Computed values

| Crystal | Symmetry | System | Functional | Remark | Result |
|---|---|---|---|---|---|
| SrMoF6 | I4/m | (110) surface, 13.0 Å film | AM05 | doubtful: the average over energy may be far from the value at the Fermi level itself, and can even change the other way | DOS near E_F (about ±0.2 eV) 0.839 states/eV per atom |
| ZrIn3 | #139 | - | HSE | - | DOS near E_F (about ±0.2 eV) 0.284 states/eV per atom; mean carrier speed at the Fermi energy 7.930 10⁵ m/s |
| Y3PdAl3Si2 (10-10) | #189 | 5.9 Å film | HSE | - | DOS near E_F (about ±0.2 eV) 0.280 states/eV per atom |
| Ta2W (110) | #63 | 9.4 Å film | r2SCAN+SOC | - | DOS near E_F (about ±0.2 eV) 0.920 states/eV per atom |
| Zr4InGeN2 | P-6m2 | (11-20) surface, 4.9 Å film | HISS | - | DOS near E_F (about ±0.2 eV) 0.535 states/eV per atom |
| Nb2WMo2S10 | #8 | atomically thin sheet, 2 layers | vdW-DF2 | - | DOS near E_F (about ±0.2 eV) 0.376 states/eV per atom |
| Ta2WMo2S10 | #8 | atomically thin sheet, 2 layers | HISS | - | DOS near E_F (about ±0.2 eV) 0.225 states/eV per atom |
| CoNi (11-20) | #187 | 6.1 Å film | GGA-PBEsol | - | DOS near E_F (about ±0.2 eV) 1.382 states/eV per atom; spin polarization ratio near the Fermi energy -77.82 %; maximum site-projected spin moment 1.964 μB |
| BaVS3 (110) | #20 | 5.7 Å film | GGA-PBEsol | - | DOS near E_F (about ±0.2 eV) 0.616 states/eV per atom; spin polarization ratio near the Fermi energy 78.41 %; maximum site-projected spin moment 0.483 μB |
| Sn2Si7C | #160 | - | HSE | - | DOS near E_F (about ±0.2 eV) 0.050 states/eV per atom |
| Ba2Zn (110) | #139 | 8.6 Å film | HSE | - | DOS near E_F (about ±0.2 eV) 0.889 states/eV per atom |
| Mn3Ga | - | (10-10) film, about 9 Å thick | GGA-PBEsol | not the ground state; doubtful: the cells may be in different spin or electronic states, so their differences needn't come from the stated change | DOS near E_F (about ±0.2 eV) 1.108 states/eV per atom; spin polarization ratio near the Fermi energy -1.06 %; maximum site-projected spin moment 2.505 μB |
| RhCo2Ni2Al5 | P4/mmm | (110) surface, 4.0 Å film | HSE | - | DOS near E_F (about ±0.2 eV) 0.403 states/eV per atom; spin polarization ratio near the Fermi energy 4.92 %; maximum site-projected spin moment 1.762 μB |
| CoCuAl2 | Fm-3m | (110) surface, 8.2 Å film | DFT-LDA | - | DOS near E_F (about ±0.2 eV) 0.560 states/eV per atom |
| Pt2PdSn6 (10-10) | #164 | 15.7 Å film | GGA-PBEsol | - | DOS near E_F (about ±0.2 eV) 0.468 states/eV per atom |
| Cr3N (11-20) | #182 | 11.5 Å film | GGA-PBEsol | - | DOS near E_F (about ±0.2 eV) 0.999 states/eV per atom |
| YPdAuIn (110) | #216 | 9.6 Å film | HSE | - | DOS near E_F (about ±0.2 eV) 0.503 states/eV per atom |
| Hf2Rh6C (111) | #225 | 18.3 Å film | vdW-DF3-opt1 | - | DOS near E_F (about ±0.2 eV) 0.848 states/eV per atom |
| Mg4La2PtAg (010) | #38 | 6.6 Å film | r2SCAN+SOC | - | DOS near E_F (about ±0.2 eV) 0.658 states/eV per atom |
| Cu2Sn3 | - | thin (0001)-oriented layer, about 8 Å thick, with Ni for the outermost Cu | SG4 | doubtful | DOS near E_F (about ±0.2 eV) 0.629 states/eV per atom |
| CaLa2Ru | #12 | - | rev-vdW-DF2 | - | DOS near E_F (about ±0.2 eV) 0.762 states/eV per atom |
| MgNi5 | Cmmm | (010) surface, 10.7 Å film | GGA-PBEsol | - | DOS near E_F (about ±0.2 eV) 1.380 states/eV per atom; spin polarization ratio near the Fermi energy -69.44 %; maximum site-projected spin moment 0.576 μB |
| TaCo | P63/mmc | (10-10) surface, 8.6 Å film | mBEEF | - | DOS near E_F (about ±0.2 eV) 1.115 states/eV per atom |
| Ti4C3Bi | R-3m | (11-20) surface, 7.9 Å film | r2SCAN+SOC | - | DOS near E_F (about ±0.2 eV) 0.573 states/eV per atom |